Calculated properties

orthorhombic LiN<sub>3</sub>H<sub>8</sub> (C222<sub>1</sub>); r2SCAN+rVV10; effective hole mass parallel to a: 4.4 m0; m<sub>h</sub>* along c: 11 m0
orthorhombic strontium zinc silicide Sr<sub>2</sub>Zn<sub>3</sub>Si (Fmmm); r2SCAN; calculated energy band gap: 0.0 eV